Computed values

[scalar-relativistic MP2] B–Sb pair (neutral atoms, isolated), lowest electronic state found, spin-unrestricted (remark: unlike r2SCAN's): difference between the numbers of majority- and minority-spin electrons at 0.125 Å = 2, difference between the numbers of majority- and minority-spin electrons at 1.8 Å = 0.00, difference between the numbers of majority- and minority-spin electrons at 2 Å = 0.00
[scalar-relativistic r2SCAN] Co–Bi pair (neutral atoms, isolated), lowest electronic state found, spin-unrestricted: difference between the numbers of majority- and minority-spin electrons at 1.4 Å = 2, difference between the numbers of majority- and minority-spin electrons at 1.5 Å = 4, difference between the numbers of majority- and minority-spin electrons at 1.6 Å = 0.00, difference between the numbers of majority- and minority-spin electrons at 2.2 Å = 4
[scalar-relativistic r2SCAN] O–Si pair (neutral atoms, isolated), lowest electronic state found, spin-unrestricted: difference between the numbers of majority- and minority-spin electrons at 0.8 Å = 0.00, difference between the numbers of majority- and minority-spin electrons at 0.9 Å = 0.00, difference between the numbers of majority- and minority-spin electrons at 1 Å = 0.00, difference between the numbers of majority- and minority-spin electrons at 1.1 Å = 0.00, difference between the numbers of majority- and minority-spin electrons at 1.2 Å = 0.00, difference between the numbers of majority- and minority-spin electrons at 1.3 Å = 0.00
[scalar-relativistic MP2] F–Pb pair (neutral atoms, isolated), lowest electronic state found, spin-unrestricted (remark: unlike r2SCAN's): difference between the numbers of majority- and minority-spin electrons at 0.35 Å = 3, difference between the numbers of majority- and minority-spin electrons at 0.9 Å = 1
[scalar-relativistic r2SCAN] neutral gas-phase In atom, lowest spin-unrestricted state found: net number of unpaired spins = 1, highest occupied orbital energy = -3.06 eV
[scalar-relativistic PBE0] Li–Tc pair (neutral atoms, isolated), lowest electronic state found, spin-unrestricted (remark: unlike r2SCAN's): difference between the numbers of majority- and minority-spin electrons at 1.4 Å = 2
[scalar-relativistic ωB97M-V] Mn–Kr pair (neutral atoms, isolated), lowest electronic state found, spin-unrestricted (remark: unlike r2SCAN's): difference between the numbers of majority- and minority-spin electrons at 0.35 Å = 1, difference between the numbers of majority- and minority-spin electrons at 1.6 Å = 3
[scalar-relativistic r2SCAN] an isolated pair of neutral Rh and In atoms, lowest electronic state found, spin-unrestricted: difference between the numbers of majority- and minority-spin electrons at 0.4 Å = 4, difference between the numbers of majority- and minority-spin electrons at 0.45 Å = 4, difference between the numbers of majority- and minority-spin electrons at 0.5 Å = 6, difference between the numbers of majority- and minority-spin electrons at 0.6 Å = 0.00, difference between the numbers of majority- and minority-spin electrons at 0.7 Å = 0.00, difference between the numbers of majority- and minority-spin electrons at 0.8 Å = 0.00
[scalar-relativistic Hartree-Fock] O–Kr pair (neutral atoms, isolated), lowest electronic state found, spin-unrestricted (remark: unlike r2SCAN's): difference between the numbers of majority- and minority-spin electrons at 0.25 Å = 2
[scalar-relativistic r2SCAN] Cl–Cd pair (neutral atoms, isolated), lowest electronic state found, spin-unrestricted: difference between the numbers of majority- and minority-spin electrons at 0.25 Å = 1, difference between the numbers of majority- and minority-spin electrons at 0.3 Å = 1, difference between the numbers of majority- and minority-spin electrons at 0.35 Å = 1, difference between the numbers of majority- and minority-spin electrons at 0.4 Å = 1, difference between the numbers of majority- and minority-spin electrons at 0.5 Å = 1, difference between the numbers of majority- and minority-spin electrons at 0.6 Å = 1
[scalar-relativistic r2SCAN] H–Sr pair (neutral atoms, isolated), lowest electronic state found, spin-unrestricted: difference between the numbers of majority- and minority-spin electrons at 0.8 Å = 1, difference between the numbers of majority- and minority-spin electrons at 0.9 Å = 1, difference between the numbers of majority- and minority-spin electrons at 1 Å = 1, difference between the numbers of majority- and minority-spin electrons at 1.1 Å = 1, difference between the numbers of majority- and minority-spin electrons at 1.2 Å = 1, difference between the numbers of majority- and minority-spin electrons at 1.3 Å = 1
[scalar-relativistic CCSD(T)] Al–Ti pair (neutral atoms, isolated), lowest electronic state found, spin-unrestricted (remark: less sure, as one determinant describes the pair poorly; unlike r2SCAN's): difference between the numbers of majority- and minority-spin electrons at 0.8 Å = 1
[scalar-relativistic CCSD(T)] Ca–Sr pair (neutral atoms, isolated), lowest electronic state found, spin-unrestricted (remark: unlike r2SCAN's): difference between the numbers of majority- and minority-spin electrons at 0.9 Å = 2, difference between the numbers of majority- and minority-spin electrons at 1.2 Å = 2, difference between the numbers of majority- and minority-spin electrons at 2.6 Å = 0.00, difference between the numbers of majority- and minority-spin electrons at 2.8 Å = 0.00
[scalar-relativistic r2SCAN] Sc–Ti pair (neutral atoms, isolated), lowest electronic state found, spin-unrestricted: difference between the numbers of majority- and minority-spin electrons at 0.2 Å = 1, difference between the numbers of majority- and minority-spin electrons at 0.25 Å = 1, difference between the numbers of majority- and minority-spin electrons at 0.3 Å = 1, difference between the numbers of majority- and minority-spin electrons at 0.35 Å = 1, difference between the numbers of majority- and minority-spin electrons at 0.4 Å = 1, difference between the numbers of majority- and minority-spin electrons at 0.45 Å = 1
[scalar-relativistic r2SCAN] an isolated pair of neutral Re and Bi atoms, lowest electronic state found, spin-unrestricted: difference between the numbers of majority- and minority-spin electrons at 2 Å = 2
[scalar-relativistic PBE0] an isolated pair of neutral Sr and Sb atoms, lowest electronic state found, spin-unrestricted (remark: unlike r2SCAN's): difference between the numbers of majority- and minority-spin electrons at 0.3 Å = 3
[scalar-relativistic r2SCAN] Zn–Cd pair (neutral atoms, isolated), lowest electronic state found, spin-unrestricted: difference between the numbers of majority- and minority-spin electrons at 0.8 Å = 2, difference between the numbers of majority- and minority-spin electrons at 0.9 Å = 2, difference between the numbers of majority- and minority-spin electrons at 1 Å = 2, difference between the numbers of majority- and minority-spin electrons at 1.1 Å = 2, difference between the numbers of majority- and minority-spin electrons at 1.2 Å = 2, difference between the numbers of majority- and minority-spin electrons at 1.3 Å = 2
[scalar-relativistic r2SCAN] Cl–Xe pair (neutral atoms, isolated), lowest electronic state found, spin-unrestricted (remark: spin-contaminated, so the true ground state's may differ): difference between the numbers of majority- and minority-spin electrons at 0.25 Å = 1
[scalar-relativistic r2SCAN] K–Cr pair (neutral atoms, isolated), lowest electronic state found, spin-unrestricted (remark: spin-contaminated, so the true ground state's may differ): difference between the numbers of majority- and minority-spin electrons at 2.8 Å = 5
[scalar-relativistic r2SCAN] Al–As pair (neutral atoms, isolated), lowest electronic state found, spin-unrestricted: difference between the numbers of majority- and minority-spin electrons at 0.5 Å = 0.00, difference between the numbers of majority- and minority-spin electrons at 0.6 Å = 0.00, difference between the numbers of majority- and minority-spin electrons at 0.7 Å = 0.00, difference between the numbers of majority- and minority-spin electrons at 0.8 Å = 0.00, difference between the numbers of majority- and minority-spin electrons at 0.9 Å = 0.00, difference between the numbers of majority- and minority-spin electrons at 1 Å = 0.00
[scalar-relativistic r2SCAN] an isolated pair of neutral Cl and Mn atoms, lowest electronic state found, spin-unrestricted: difference between the numbers of majority- and minority-spin electrons at 1.1 Å = 4, difference between the numbers of majority- and minority-spin electrons at 1.2 Å = 4, difference between the numbers of majority- and minority-spin electrons at 1.3 Å = 4, difference between the numbers of majority- and minority-spin electrons at 1.4 Å = 4, difference between the numbers of majority- and minority-spin electrons at 1.5 Å = 4, difference between the numbers of majority- and minority-spin electrons at 1.6 Å = 4
[scalar-relativistic r2SCAN] Ga–Ba pair (neutral atoms, isolated), lowest electronic state found, spin-unrestricted: difference between the numbers of majority- and minority-spin electrons at 0.3 Å = 1, difference between the numbers of majority- and minority-spin electrons at 0.35 Å = 1, difference between the numbers of majority- and minority-spin electrons at 0.4 Å = 1, difference between the numbers of majority- and minority-spin electrons at 0.45 Å = 3, difference between the numbers of majority- and minority-spin electrons at 0.5 Å = 3, difference between the numbers of majority- and minority-spin electrons at 0.6 Å = 5
[scalar-relativistic r2SCAN] Na–Co pair (neutral atoms, isolated), lowest electronic state found, spin-unrestricted: difference between the numbers of majority- and minority-spin electrons at 1.1 Å = 0.00, difference between the numbers of majority- and minority-spin electrons at 1.2 Å = 0.00, difference between the numbers of majority- and minority-spin electrons at 1.3 Å = 2, difference between the numbers of majority- and minority-spin electrons at 1.4 Å = 2, difference between the numbers of majority- and minority-spin electrons at 1.5 Å = 2, difference between the numbers of majority- and minority-spin electrons at 1.6 Å = 2
[scalar-relativistic ωB97M-V] an isolated pair of neutral Mo and Re atoms, lowest electronic state found, spin-unrestricted (remark: unlike r2SCAN's): difference between the numbers of majority- and minority-spin electrons at 0.8 Å = 1
[scalar-relativistic Hartree-Fock] an isolated pair of neutral Mn and Sr atoms, lowest electronic state found, spin-unrestricted (remark: unlike r2SCAN's): difference between the numbers of majority- and minority-spin electrons at 2.8 Å = 7, difference between the numbers of majority- and minority-spin electrons at 3 Å = 7
[scalar-relativistic LDA] Mg–Ar pair (neutral atoms, isolated), lowest electronic state found, spin-unrestricted (remark: unlike r2SCAN's): difference between the numbers of majority- and minority-spin electrons at 0.3 Å = 0.00, difference between the numbers of majority- and minority-spin electrons at 0.4 Å = 2
[scalar-relativistic MP2] Si–Ni pair (neutral atoms, isolated), lowest electronic state found, spin-unrestricted (remark: unlike r2SCAN's): difference between the numbers of majority- and minority-spin electrons at 0.6 Å = 0.00, difference between the numbers of majority- and minority-spin electrons at 1.3 Å = 0.00
[scalar-relativistic r2SCAN] Ga–Zr pair (neutral atoms, isolated), lowest electronic state found, spin-unrestricted: difference between the numbers of majority- and minority-spin electrons at 2.2 Å = 5, difference between the numbers of majority- and minority-spin electrons at 2.4 Å = 5
[scalar-relativistic r2SCAN] Al–I pair (neutral atoms, isolated), lowest electronic state found, spin-unrestricted: difference between the numbers of majority- and minority-spin electrons at 0.6 Å = 0.00, difference between the numbers of majority- and minority-spin electrons at 0.7 Å = 0.00, difference between the numbers of majority- and minority-spin electrons at 0.8 Å = 0.00, difference between the numbers of majority- and minority-spin electrons at 0.9 Å = 0.00, difference between the numbers of majority- and minority-spin electrons at 1 Å = 0.00, difference between the numbers of majority- and minority-spin electrons at 1.1 Å = 0.00
[scalar-relativistic r2SCAN] W–Os pair (neutral atoms, isolated), lowest electronic state found, spin-unrestricted (remark: spin-contaminated, so the true ground state's may differ): difference between the numbers of majority- and minority-spin electrons at 0.9 Å = 2, difference between the numbers of majority- and minority-spin electrons at 1 Å = 2, difference between the numbers of majority- and minority-spin electrons at 1.1 Å = 2, difference between the numbers of majority- and minority-spin electrons at 2 Å = 2
[scalar-relativistic ωB97M-V] an isolated pair of neutral Br and Au atoms, lowest electronic state found, spin-unrestricted (remark: unlike r2SCAN's): difference between the numbers of majority- and minority-spin electrons at 0.35 Å = 2
[scalar-relativistic r2SCAN] an isolated pair of neutral Cd and Au atoms, lowest electronic state found, spin-unrestricted: difference between the numbers of majority- and minority-spin electrons at 1 Å = 3, difference between the numbers of majority- and minority-spin electrons at 1.1 Å = 3, difference between the numbers of majority- and minority-spin electrons at 1.2 Å = 1, difference between the numbers of majority- and minority-spin electrons at 1.3 Å = 1, difference between the numbers of majority- and minority-spin electrons at 1.4 Å = 1, difference between the numbers of majority- and minority-spin electrons at 1.5 Å = 1